Computed values

Calculations on TlRu2(P2O7)2 (P-1) with r2SCAN meta-GGA yield a mean Bader effective charge QB of Tl of 0.87 e, a mean Bader effective charge QB of Ru of 1.89 e, a mean Bader effective charge QB of P of 3.88 e and a mean Bader effective charge QB of O of -1.44 e. With r2SCAN meta-GGA, we obtain for CaRhPdAl5 (Imm2) a mean Bader effective charge QB of Ca of 1.41 e, a mean Bader effective charge QB of Rh of -4.06 e, a mean Bader effective charge QB of Pd of -3.51 e and a mean Bader effective charge QB of Al of 1.23 e. With r2SCAN meta-GGA, we obtain for LaNiIn (P-62m) a mean Bader effective charge QB of La of 1.30 e, a mean Bader effective charge QB of Ni of -0.95 e and a mean Bader effective charge QB of In of -0.35 e. Calculations on Sc2RuIn2 (I4/mmm) with r2SCAN meta-GGA yield a mean Bader effective charge QB of Sc of 1.43 e, a mean Bader effective charge QB of Ru of -1.93 e and a mean Bader effective charge QB of In of -0.46 e. With r²SCAN+rVV10, we obtain for PtHI (Ama2) a mean Bader effective charge QB of Pt of 0.06 e, a mean Bader effective charge QB of H of -0.02 e and a mean Bader effective charge QB of I of -0.04 e. With r2SCAN meta-GGA, we obtain for BaGa2Sn4 (Cmmm) a mean Bader effective charge QB of Ba of 1.28 e, a mean Bader effective charge QB of Ga of -0.17 e and a mean Bader effective charge QB of Sn of -0.24 e. With r2SCAN meta-GGA, we obtain for WGa12Al6 (R-3) a mean Bader effective charge QB of W of -1.90 e, a mean Bader effective charge QB of Ga of -0.42 e and a mean Bader effective charge QB of Al of 1.15 e. With r2SCAN meta-GGA, we obtain for RuRh2Pd2 (P-3m1) a mean Bader effective charge QB of Ru of 0.18 e, a mean Bader effective charge QB of Rh of -0.03 e and a mean Bader effective charge QB of Pd of -0.06 e. Calculations on La2NbRh4As3 (P-4m2) with r2SCAN meta-GGA yield a mean Bader effective charge QB of La of 1.55 e, a mean Bader effective charge QB of Nb of 1.06 e, a mean Bader effective charge QB of Rh of -0.68 e and a mean Bader effective charge QB of As of -0.48 e. Calculations on MnAs2O7 (P21) with r²SCAN+U yield a mean Bader effective charge QB of Mn of 2.12 e, a mean Bader effective charge QB of As of 2.86 e and a mean Bader effective charge QB of O of -1.12 e. Calculations on Sc4Ni2GaGe4 (C2/m) with r2SCAN meta-GGA yield a mean Bader effective charge QB of Sc of 1.52 e, a mean Bader effective charge QB of Ni of -0.49 e, a mean Bader effective charge QB of Ga of -0.55 e and a mean Bader effective charge QB of Ge of -1.14 e. With r2SCAN meta-GGA, we obtain for La3Rh4Si4 (Immm) a mean Bader effective charge QB of La of 1.56 e, a mean Bader effective charge QB of Rh of -1.09 e and a mean Bader effective charge QB of Si of -0.08 e. With r²SCAN+rVV10, we obtain for PdVSe5 (Cmcm) a mean Bader effective charge QB of Pd of 0.21 e, a mean Bader effective charge QB of V of 1.42 e and a mean Bader effective charge QB of Se of -0.33 e. Calculations on Y6SnGe2Te3 (C2/m) with r²SCAN+rVV10 yield a mean Bader effective charge QB of Y of 1.72 e, a mean Bader effective charge QB of Sn of -1.90 e, a mean Bader effective charge QB of Ge of -2.10 e and a mean Bader effective charge QB of Te of -1.40 e. With r2SCAN meta-GGA, we obtain for UPSe (P4/nmm) a mean Bader effective charge QB of U of 1.80 e, a mean Bader effective charge QB of P of -0.70 e and a mean Bader effective charge QB of Se of -1.10 e. With r²SCAN+rVV10, we obtain for Li2HgCdI6 (R3) a mean Bader effective charge QB of Li of 0.90 e, a mean Bader effective charge QB of Hg of 0.48 e, a mean Bader effective charge QB of Cd of 0.89 e and a mean Bader effective charge QB of I of -0.53 e. With r2SCAN meta-GGA, we obtain for CuTiTaS4 (Imma) a mean Bader effective charge QB of Cu of 0.60 e, a mean Bader effective charge QB of Ti of 1.72 e, a mean Bader effective charge QB of Ta of 2.00 e and a mean Bader effective charge QB of S of -1.08 e. Calculations on TiNiPtAl (F-43m) with r2SCAN meta-GGA yield a mean Bader effective charge QB of Ti of 1.53 e, a mean Bader effective charge QB of Ni of -0.78 e, a mean Bader effective charge QB of Pt of -2.57 e and a mean Bader effective charge QB of Al of 1.82 e. With r²SCAN+rVV10, we obtain for Tl2CeAg2Se4 (C2/m) a mean Bader effective charge QB of Tl of 0.57 e, a mean Bader effective charge QB of Ag of 0.23 e, a mean Bader effective charge QB of Ce of 1.81 e and a mean Bader effective charge QB of Se of -0.85 e. With r2SCAN meta-GGA, we obtain for Mg13Pt2 (P-1) a mean Bader effective charge QB of Mg of 0.81 e and a mean Bader effective charge QB of Pt of -5.24 e. With r²SCAN+rVV10, we obtain for C18H10Cl2N2O4 (P21/c) a mean Bader effective charge QB of C of 0.32 e, a mean Bader effective charge QB of H of 0.20 e, a mean Bader effective charge QB of O of -1.18 e, a mean Bader effective charge QB of N of -1.29 e and a mean Bader effective charge QB of Cl of -0.20 e. With r2SCAN meta-GGA, we obtain for Ce2PtIn8 (P4/mmm) a mean Bader effective charge QB of Ce of 1.21 e, a mean Bader effective charge QB of Pt of -1.34 e and a mean Bader effective charge QB of In of -0.14 e. Calculations on C7H4CoO2S (C2/c) with r²SCAN+rVV10 yield a mean Bader effective charge QB of Co of 1.18 e, a mean Bader effective charge QB of H of 0.06 e, a mean Bader effective charge QB of C of 0.20 e, a mean Bader effective charge QB of O of -1.25 e and a mean Bader effective charge QB of S of -0.34 e. Calculations on NiSiF6 (R-3) with r²SCAN+U yield a mean Bader effective charge QB of Ni of 1.57 e, a mean Bader effective charge QB of Si of 3.42 e and a mean Bader effective charge QB of F of -0.83 e. Calculations on Ti2CoPt2CuAl2 (P-4m2) with r2SCAN meta-GGA yield a mean Bader effective charge QB of Ti of 1.50 e, a mean Bader effective charge QB of Co of -0.55 e, a mean Bader effective charge QB of Pt of -2.74 e, a mean Bader effective charge QB of Cu of -0.57 e and a mean Bader effective charge QB of Al of 1.80 e. Calculations on Mg3Sn2O7 (Cmc21) with r2SCAN meta-GGA yield a mean Bader effective charge QB of Mg of 1.76 e, a mean Bader effective charge QB of Sn of 2.56 e and a mean Bader effective charge QB of O of -1.48 e. Calculations on C18H22N4O4 (P-1) with r²SCAN+rVV10 yield a mean Bader effective charge QB of C of 0.35 e, a mean Bader effective charge QB of H of 0.11 e, a mean Bader effective charge QB of O of -1.25 e and a mean Bader effective charge QB of N of -0.90 e. With r2SCAN meta-GGA, we obtain for Sr2Pt5Au5 (Pmmm) a mean Bader effective charge QB of Sr of 1.52 e, a mean Bader effective charge QB of Pt of -0.35 e and a mean Bader effective charge QB of Au of -0.26 e. With r2SCAN meta-GGA, we obtain for La3Ag5 (Fdd2) a mean Bader effective charge QB of La of 1.41 e and a mean Bader effective charge QB of Ag of -0.85 e. With r2SCAN meta-GGA, we obtain for SrIn7Sn4 (P-1) a mean Bader effective charge QB of Sr of 1.37 e, a mean Bader effective charge QB of In of 0.00 e and a mean Bader effective charge QB of Sn of -0.34 e. With r²SCAN+rVV10, we obtain for Ba3InBi3 (Cmce) a mean Bader effective charge QB of Ba of 1.30 e, a mean Bader effective charge QB of In of 0.16 e and a mean Bader effective charge QB of Bi of -1.35 e. Calculations on Sr2MgAu4In3 (P-4m2) with r2SCAN meta-GGA yield a mean Bader effective charge QB of Sr of 1.45 e, a mean Bader effective charge QB of Mg of 1.48 e, a mean Bader effective charge QB of Au of -1.33 e and a mean Bader effective charge QB of In of 0.31 e.